Si₂CN₄ (space group Aea2, No. 41), uniaxial [010] strain of -0.5%
functional: WC
remark: doubtful
hole mass (harmonic mean over directions): 1.792 m_e

AlSc₄N₅ (space group R3̄m, No. 166)
functional: r²SCAN
mean electron effective mass: 0.29 electron masses

Ag₂CuAsO₄ (space group P1, No. 1)
functional: MACE-MPA-0 (machine-learned potential)
shear modulus (Hill average): 16.04 GPa
Young's modulus (Hill average): 44.04 GPa
Poisson's ratio (Hill average): 0.373
longitudinal speed of sound in a polycrystal: 3.616 km/s
transverse speed of sound in a polycrystal: 1.629 km/s
elastic Debye temperature: 225.1 K

Zr₄N₄BrClI₂ (space group Aem2, No. 39)
functional: rev-vdW-DF2
energy relative to the Fmm2 order: -5.960 meV/atom